First-principles data

With r2SCAN+rVV10, we obtain for TiNi2 in Cmcm, no. 63 ([010] axis strained uniaxially by -1%) (remark: doubtful: the average over energy may be far from the value at the Fermi level itself, and can even change the other way) a density of states within about 0.2 eV of the Fermi level of 0.857 states/eV per atom.
Calculations on La2PTe in R-3m with r2SCAN+SOC yield a density of states within about 0.2 eV of the Fermi level of 0.436 states/eV per atom and a mean Fermi velocity of 5.195 10⁵ m/s.
With r2SCAN meta-GGA, we obtain for TiGe in Cmcm, no. 63 (at the lattice parameters of ZrGe) a density of states within about 0.2 eV of the Fermi level of 0.712 states/eV per atom and a mean Fermi velocity of 2.611 10⁵ m/s.
With DFT-LDA, we obtain for Ru3Ir in Pmm2, no. 25 a density of states within about 0.2 eV of the Fermi level of 0.788 states/eV per atom and an energy relative to the P63/mmc structure of 7.23 meV/atom.
With HSE06 hybrid DFT, we obtain for CaYCdAg in F-43m, no. 216 a density of states within about 0.2 eV of the Fermi level of 0.604 states/eV per atom, a mean Fermi velocity of 6.171 10⁵ m/s, a shear modulus (Hill average) of 23.96 GPa, a Young's modulus (Hill average) of 61.49 GPa, an elastic constant C11 of 67.43 GPa and an elastic constant C12 of 37.16 GPa.
With GGA-PBEsol, we obtain for MgBeSbH in P3m1, no. 156 a density of states within about 0.2 eV of the Fermi level of 0.131 states/eV per atom, a shear modulus (Hill average) of 26.97 GPa, a Young's modulus (Hill average) of 70.26 GPa, an elastic constant C11 of 104.4 GPa, an elastic constant C12 of 59.62 GPa and an elastic constant C13 of 28.90 GPa.
With GGA-PBEsol, we obtain for Mo2GaC MAX phase ([1-100] axis strained uniaxially by -1%) a density of states within about 0.2 eV of the Fermi level of 0.545 states/eV per atom, an energy relative to the unstrained cell of 0.909 meV/atom and a uniaxial stress, positive in tension of -2.296 GPa.
Calculations on IrCu8 in I4/mmm, no. 139 ([110] axis strained uniaxially by -1.5%) with GGA-PBEsol yield a density of states within about 0.2 eV of the Fermi level of 0.461 states/eV per atom, an energy relative to the unstrained cell of 0.641 meV/atom and a uniaxial stress, positive in tension of -1.130 GPa.